Calculations on missing O atom with H added, near the boundary of amorphous SiO2 on amorphous InGaZnO4 (2.2 Å into the amorphous InGaZnO4 from interface 2) with HISS (remark: one site in one model; the passivant doesn't stay bonded at the defect; includes a wider rearrangement of the stack; an unsure charge correction; not checked against measurements) yield a binding energy (positive if bound) relative to a free H atom (Fermi level at the CBM of amorphous InGaZnO4) of 2.41 eV.